First-principles data

Compound & Symmetry & Case & Method & Remark & Result \\
\hline
hydrogen-passivated germanium (110) surface & - & reaction GeCl2(g) + H* → GeHCl2* (insertion in a surface bond) at a surface Ge atom, A = 1.36 nm² per surface cell & RPBE//r²SCAN+rVV10 & not checked against measurements & activation barrier relative to the adsorbed state 1.34 eV; ΔE$_{TS}$ with reactants at infinite separation as reference 1.34 eV; reverse activation barrier E$_a$(rev) 1.52 eV \\
the gas-phase dissociative electron attachment e⁻ + RuCl3(OH) → RuCl2(OH)⁻ + Cl & - & - & B2GP-PLYP-D3(BJ)//ωB97X-D3(BJ) & not checked against measurements & thermochemical threshold E$_{th}$(0 K) -0.28 eV \\
aq. reaction producing CH$_3$CH$_2$OH + Si(OH)$_4$ from Si(OH)$_3$(OCH$_2$CH$_3$) + H$_2$O & - & non-ionized species at 1 mol·L⁻¹ in pure water, solvent not modeled explicitly & PBE0-D3(BJ)/SMD//B3LYP-D4 & checked against only a few measurements & ΔG of reaction (25 °C) -10.3 kJ/mol \\
wurtzite InN & P63mc & Cr on In's site & HSE06 & an unsure finite-size correction; less sure for a partly filled d or f shell; a charge may not be stable; this method missed its lab check & ε(+2/+1) − E$_v$ 0.01 eV; E$_c$ − ε(+2/+1) 0.67 eV \\
Ir & Fm$\bar{3}$m, no. 225 & sheared along [$\bar{1}$$\bar{1}$2] on (111), cell otherwise free to relax & RPBE & not checked against measurements; in r2SCAN an instability sets in before the peak & critical engineering shear strain at the stress peak 19 % \\
Si dangling bond (three Si back-bonds) near the interface of SiO$_2$ on Si$_{0.75}$Ge$_{0.25}$(001) coherently strained to Si & - & 0.8 Å into the Si0.75Ge0.25 from interface 2, total charge 0, reaction: Si-H → bare Si + H in a nearby bond & r²SCAN + harmonic transition-state theory & one path at one site in one model; the products have a lower arrangement; only H's modes are counted; no tunnelling; the same calculation in HSE06 missed its lab check & hydrogen-to-deuterium isotope effect on the backward reaction rate at 125 °C 1.7; hydrogen-to-deuterium isotope effect on the backward reaction rate at 400 °C 1.5 \\
monoclinic HfO2(001) between TiN(111) electrodes & - & Ti atom (bonded to 3 N at 2.08 to 2.11 Å; in the electrode's outer plane) in a stack & r²SCAN ΔSCF & atoms' shifts narrowly missed their lab check; one small model of the interface & Ti 2p3/2 CEBE (zero at E$_F$, scale calibrated to one measured line) 454.66 eV; relative Ti 2p binding energy (mean line inside the electrode set to zero) -0.55 eV \\
freestanding ZrO$_2$ membrane with (001) faces and 6 cation layers, derived from the polar oIII polymorph (Pca2_1) & - & polarization along c, 1 NH$_2$⁻ adsorbed on the positive surface and 1 H⁺ on the negative surface per 27 Å² cell & one-shot HSE06 on r²SCAN+rVV10 orbitals and geometries & not checked against measurements; sensitive to the arrangement of H; the k-mesh can miss a band edge & ionisation energy E$_I$ on the P+ side 5.88 eV; ionisation energy I of the surface with negative bound charge 7.22 eV; electron affinity (EA) on the face with positive polarisation charge 1.19 eV; electron affinity E$_{vac}$ − E$_C$ on the side with negative bound polarization charge 2.53 eV; calculated bandgap (counting any surface states) 4.69 eV \\
amorphous mixed oxide of indium, gallium and zinc in the atomic proportions 2:2:1 & - & O atom (neighbours In at 2.08 Å (which has 6 O), In at 2.13 Å (5 O), In at 2.14 Å (6 O), In at 2.55 Å (6 O); 2.46 Å from the defect) at interstitial H (charge -1; as H on metal; nearest metals In at 1.9 Å, In at 2.0 Å, Ga at 2.8 Å, Ga at 3.0 Å and In at 3.3 Å) & HSE06 on r²SCAN geometries & such values missed their lab check; a learned potential made the glass; usually not the lowest form at this charge & oxygen-17 quadrupolar coupling C_Q 3.07 MHz; electric-field-gradient (EFG) asymmetry η 0.20 \\
amorphous InGaZnO$_4$ with 6.9 OH/nm² & - & band of the bend of OH bonded to Ga and In (the highest in wavenumber of 3 such; one mode per cell), in-plane cell area of 1.2 nm² & r²SCAN+rVV10 & not checked against measurements; one small patch, and a learned potential made the glass & surface-normal component of the infrared intensity per cell 8.2 km/mol \\
elementary step CH$_3$O* + * → CH$_3$* + O* on TaSi$_2$(10$\bar{1}$2) with Si termination & - & - & rev-vdW-DF2 & this method missed its lab check; a structure isn't fully relaxed; the surface itself rearranges & activation energy (E$_a$) relative to the adsorbed reactant state 1.29 eV \\
Al$_2$O$_3$(0001) (α phase, clean surface) & - & surface O atom (bonded to 3 Al, and to Ga of the adsorbate; 0.1 Å below the adsorbate-free surface's top heavy atom) beside intact adsorbed GaEt3, adsorbed at a surface density of 0.73 × 10¹⁴ per cm² & r²SCAN on r²SCAN+rVV10 geometries & at best metastable, as a reacted form is lower & ground-state Bader charge of O -1.59 e; O Bader charge (core-hole state, incl. hole charge) -0.94 e \\